Computed values

Compound; Space group; Theory; Remark; Result
tetragonal WSe3; P4/nmm, tetragonal; GGA-PBE; doubtful: it includes the strain energy of another functional's geometry; energy difference ΔE with respect to the P4/ncc phase 237.6 meV per atom
monoclinic Si3GeSn2; Cm, monoclinic; PBE+D3(BJ); doubtful: it includes the strain energy of another functional's geometry; E_form 0.1 eV per atom